crystal & symmetry & case & method & average outward relaxation of the first-neighbor shell around the defect [Å] & greatest distance moved by any host atom [Å] \\
\hline
Hf$_5$ZrC$_3$N$_3$ & No. 156 & V$_{\mathrm{Hf}}^{0}$ defect (site 5 of 5), 36-atom supercell & r²SCAN & 0.163 & 0.169 \\